Calculated properties

Co$_2$TiSnO$_6$ [R3, No. 146] by PET-OMat-S (machine-learned potential) -> arithmetic mean of the Voigt and Reuss shear moduli 59.13 GPa, aggregate Young's modulus Y (VRH) 157.0 GPa, max. Γ phonon freq. (computed cell) 633.0 cm-1, alloy formation enthalpy from the R$\bar{3}$ parent compounds CoTiO$_3$ and CoSnO$_3$ 27.48 meV atom⁻¹, ν (Hill average) 0.328, longitudinal sound speed in the polycrystalline material 6.392 km/s
Al$_2$Ga$_2$CO$_4$ [Cc, No. 9] by MACE-MPA-0 (machine-learned potential) -> arithmetic mean of the Voigt and Reuss shear moduli 48.94 GPa, aggregate Young's modulus Y (VRH) 125.4 GPa, max. Γ phonon freq. (computed cell) 763.5 cm-1, alloy formation enthalpy from the Cmc21 parent compounds Al$_4$CO$_4$ and Ga$_4$CO$_4$ -9.990 meV atom⁻¹, ν (Hill average) 0.281, longitudinal sound speed in the polycrystalline material 6.543 km/s
V2CO [R-3m] by PET-OMat-S (machine-learned potential) -> arithmetic mean of the Voigt and Reuss shear moduli 100.4 GPa, aggregate Young's modulus Y (VRH) 255.7 GPa, single-crystal elastic constant C11 330.7 GPa, single-crystal elastic constant C12 126.4 GPa, single-crystal elastic constant C13 112.9 GPa, single-crystal elastic constant C33 329.7 GPa
Cu$_2$Ag$_2$SO [Cmm2, No. 35] by MACE-MPA-0 (machine-learned potential) -> arithmetic mean of the Voigt and Reuss shear moduli 4.09 GPa, aggregate Young's modulus Y (VRH) 12.00 GPa, max. Γ phonon freq. (computed cell) 512.6 cm-1, ν (Hill average) 0.467, longitudinal sound speed in the polycrystalline material 3.432 km/s, S-wave velocity of the polycrystalline material 0.856 km/s